[TASK] TiSi3C4 [Amm2] (remark: doubtful): mh* (harmonic average over directions) = 1.345 m_0
[LDA] Ba2ZrTiN4 [P4mm], biaxial ε∥ = +1.2%, (001) plane: atomic volume = 16.4 A^3/atom
[GGA-PBEsol] LiAgCl2 [I-42d]: atomic volume = 22.5 A^3/atom
[r²SCAN] Sc3CoIn2 [P4/mmm], biaxial ε∥ = +1.2%, (110) plane: magnetic moment per atom = 0.10 μB/atom
[LDA] NaIn2GaF6 [Fm-3m]: ΔEf = -2.45 eV atom⁻¹
[GGA-PBEsol] Al2BP2As [I-4m2], biaxial ε∥ = -2.4%, (001) plane: atomic volume = 17.4 A^3/atom
[rVV10] Ca2MnO2Cl2 [I4/mmm]: lowest optical phonon frequency at Γ (imaginary shown as negative) = 92.15 cm-1
[HISS] CaPdRuSi2 [I-4m2]: density of states N(E) averaged over approximately EF ± 0.2 eV = 0.223 states/eV per atom, VRH shear modulus G = 89.18 GPa, Young's modulus (Voigt–Reuss–Hill average) = 218.8 GPa, C11 = 262.0 GPa, C12 = 98.08 GPa, C13 = 72.20 GPa